[one-shot HSE06 on r2SCAN+rVV10 orbitals and geometries] freestanding (101)-oriented nonpolar Pbcn Hf₀.₅Zr₀.₅O₂ thin film with a thickness of 8 cation layers, indices in the a, b, c = 4.9, 5.7, 5.2 Å setting, Hf/Zr alternating plane by plane, after adsorption of 2 H₂O per side per 41 Å² cell (remark: not checked against measurements; the bare film is only metastable; it may have no barrier to the lower form; sensitive to the arrangement of H; only metastable): Δ(E_vac − E_VBM) relative to the bare film (bulk VBM, mean of the two faces) = -0.28 eV
[one-shot HSE06 on r2SCAN+rVV10 orbitals and geometries] slab model of the tetragonal ZrO₂ (112) surface (P42/nmc, free-standing, 8 cation layers), Miller indices referred to a 3.6 × 3.6 × 5.2 Å cell, 3 HF adsorbed per 37 Å² surface cell on each side (remark: not checked against measurements; the bare film is only metastable; it may have no barrier to the lower form; sensitive to the arrangement of H; only metastable): Δ(E_vac − E_VBM) relative to the bare film (bulk VBM, mean of the two faces) = 0.89 eV